Calculated properties

According to one-shot HSE06 on r²SCAN+rVV10 orbitals and geometries, an isolated slab with 8 metal-atom layers built from bulk P21/c Hf0.5Zr0.5O2 in the (-111) orientation (Hf/Zr alternating plane by plane, after adsorption of 4 H2O per side per 44 Å² cell) (remark: not checked against measurements) has a relative energy (references: bulk monoclinic P21/c and free H2O, 0 K) of -52.0 meV per cation. According to r²SCAN on r²SCAN+rVV10 geometries, an antipolar Pbca HfO2 (211) slab in vacuum (5 cation layers) (Miller indices referred to a 10.0 × 5.2 × 5.0 Å cell, 4 H2O adsorbed per 89 Å² surface cell on each side) (remark: not checked against measurements) has a relative energy (references: bulk monoclinic P21/c and free H2O, 0 K) of 146.9 meV per cation and a parent-crystal ΔE vs. bulk monoclinic (P21/c) of 44.1 meV per cation. According to r²SCAN+rVV10, a free-standing (100) slab of polar orthorhombic (Pca21) ZrO2 with 6 cation layers (top and bottom surfaces each with 2 adsorbed H2O per 26 Å² cell, polar direction c) (remark: not checked against measurements) has a relative energy (references: bulk monoclinic P21/c and free H2O, 0 K) of 11.0 meV per cation and a parent-crystal ΔE vs. bulk monoclinic (P21/c) of 34.8 meV per cation.